Computed values

Calculations on a Zn atom (bonded to 4 O at 1.92 to 2.07 Å) in InGaZnO4 in a low-density amorphous state at 4.75 g/cm³ (undefected host, quenched structure no. 7) with r2SCAN with semicore states (remark: such values missed their lab check; a learned potential made the glass) yield a ⁶⁷Zn quadrupolar coupling constant C_Q of 46.4 MHz.